| Crystal | Space group | Case | Theory | Remark | Result |
|---|---|---|---|---|---|
| orthorhombic HZO (HfZrO4) | Cmmm | Er atom occupying a Hf lattice site | HSE06 | a lower state may be missing; a charge may not be stable; the host's gap may be too narrow; not checked against measurements; 4f levels left out | (-/0) defect level above the top of the valence band 0.34 eV; (-/0) defect level below the bottom of the conduction band 4.98 eV |
| beta-gallium oxide | - | F interstitial defect | r²SCAN with HSE06 band edges | a lower state may be missing | no-phonon line energy for electron trapping by the defect in charge state 0 2.66 eV; reorganisation energy λ for electron capture by a centre of charge 0 1.55 eV; mean phonon energy ħω for electron capture at q = 0 70 meV; lower limit of the Huang-Rhys parameter for electron capture at q = 0 22.1; classical barrier height Eb for radiationless electron capture at defect charge 0 0.20 eV; emission bandwidth at 300 K for electron capture by a center of charge 0 0.83 eV |
| MeSH adsorbed on bare Co(0001) | - | molecularly adsorbed at 1.19 per nm² | RPBE | at best metastable, as a reacted form is lower in r2SCAN+rVV10 | min. d(S–Co), adsorbate S to surface Co 2.25 Å |
| (111)-oriented Si with 100% of its top-layer atoms carrying one CH3 apiece | - | etch step (*Si)3Si(CH3) + HF(g) → (*Si)3SiF + CH4(g) (HF replacing CH3), simulation box with 1.15 nm² in-plane area | HSE06-D3(BJ)//r²SCAN+rVV10 | its k-points omit Γ, so the gap may be too wide | slab LUMO energy vs. vacuum after reaction, with any gas-phase product removed -2.78 eV |
| SiH2 adsorbed on bare RuAl(110) | - | coverage 1.00 per nm², intact | r²SCAN+rVV10 | at best metastable, as a reacted form is lower in r2SCAN+rVV10 | Bader charge on the adsorbate (net, positive for electron loss) 0.25 e; ΔWF on adsorption 0.17 eV |
| HI* + * → H* + I* on Mo(321), with * a surface site | - | - | harmonic transition-state theory on RPBE//rev-vdW-DF2 | the saddle is mainly another motion than the bond's breaking | decadic logarithm of the forward rate coefficient in s⁻¹ at 200 °C 11.3; decadic logarithm of the forward rate coefficient in s⁻¹ at 300 °C 11.5; decadic logarithm of the forward rate coefficient in s⁻¹ at 400 °C 11.6; log10 of the reverse rate constant in s⁻¹ at 300 °C, per site at unit coverages -9.6; log10 of the reactive sticking probability at 300 °C -0.4 |
| amorphous InGaZnO4 of low density (4.75 g/cm³) | - | O atom (bonded to 2 In and 1 Ga at 1.82 to 2.17 Å), defect-free, quenched sample 5 | r2SCAN | such values missed their lab check; a learned potential made the glass | ¹⁷O NMR quadrupolar coupling parameter C_Q 4.91 MHz; ηQ 0.17 |
| the gas-phase dissociative ionization e⁻ + MoCl(CO) → MoCl + CO⁺ + 2 e⁻ | - | - | B2GP-PLYP-D3(BJ)//ωB97X-D3(BJ) | not checked against measurements | thermochemical threshold at 0 K 15.50 eV |
| reactant complex (RC) of the protolysis MoO2I2(g) + CH3OH(g) → MoO2(CH3O)I(g) + HI(g) | - | 2S+1 = 1 | r²SCAN-D4//ωB97X-D3(BJ) | not checked against measurements | enthalpy relative to the separated reactants at 298 K -37.3 kJ/mol |
| amorphous SiO2 with 4.1 OH per nm² | - | reaction O-H* + Mo(C6H6)2 → O-Mo(C6H6)(C6H6·H)* at a full inhibitor layer of acetic acid (bound by AcOH + OH* → C2H3O2* + H2O; 3.4 per nm²), less one molecule per cell,, 1.45 nm² cell, gas at 10 Pa | transition-state theory on optB88-vdW//r²SCAN+rVV10 | not checked against measurements; an unconfirmed saddle; one patch of a glass that a learned potential made; the slab has a lower form; with estimated vibrations | log k (base 10, k in s⁻¹) for the surface reaction from the adsorbed state at 250 °C -2.2 |
| 4H-SiC | P63mc | Li on C's site, 4H polytype, quasi-cubic (k) C site, charge +3, Li relaxed off the site, like an interstitial beside a vacancy | r2SCAN | - | on-site IFC of Li (softest axis) 7.6 eV/Å²; intermediate principal value of the onsite force-constant tensor Φii of the lithium atom 12.6 eV/Å²; on-site spring constant k_max of lithium in the direction of greatest stiffness 12.8 eV/Å² |
| one Sb atom on free-standing monolayer 1T-TiS2 with one S vacancy in the upper face | - | where it lands from above | r²SCAN+rVV10 | this method missed its lab check | z coordinate relative to the sheet's mid-plane 2.26 Å |